Computed values

## C1 Ca2 Ge2 Os2 (C2/m)
r2SCAN results
remark: doubtful: two programs disagree under PBEsol
d_avg (Os site to first-shell neighbours): 1.867 Å